## LaCoNiAs2 [Cmme]
DFT (r2SCAN) results
lattice parameter a: 5.967 Å
cell length b: 5.976 Å
unit-cell edge length c: 9.399 Å

## Fe4GaAl5 (1 1 0) surface [P4/mmm], 6.2 Å thick film
PBEsol+DMFT results
long-time d-shell moment in the paramagnet (maximum over sites): 1.631 μB
maximum instantaneous local moment of a d shell: 2.170 μB
m*/m_band: 2.913

## rock-salt PbTe [Fm-3m], Gd substituting for Pb, 1 in 16
MACE-MPA-0 (machine-learned potential) results
substitution energy E_sub: -2.31 eV

## Nb5Ru6Pt (0 0 1) surface [Immm], 19.0 Å thick film
DFT (r2SCAN) results
average distance from each atom to its closest neighbor: 2.623 Å
slab thickness d between the centres of the outermost atoms: 17.53 Å
shortest interatomic distance: 2.472 Å